Computed values

formula & symmetry & case & functional & calculated bandgap [eV] \\
\hline
C$_{20}$H$_{16}$Br$_2$ & P$\bar{1}$ & at 3 GPa & r²SCANh & 3.83 \\